Calculated properties

compound; system; functional; remark; Bader charge on Zr in the ground state [e]; net Bader charge of the core-ionized zirconium atom, core-hole charge included [e]; difference between the highest and lowest initial-state Zr 3d5/2 shifts of like atoms [eV]
ZrO2(-111) (monoclinic, hydroxylated, bridging OH at 4.5 nm⁻²); "surface Zr atom (bonded to 6 O, and to Cl of the adsorbate; 1.5 Å below the adsorbate-free surface's top heavy atom; one of 2 alike) beside the adsorbed product of the step O-H* + HfCl4 → O-HfCl3* + HCl, coverage 0.75 per nm²"; r2SCAN on r2SCAN+rVV10 geometries; the product may have lower forms; 2.65; 2.69; 0.27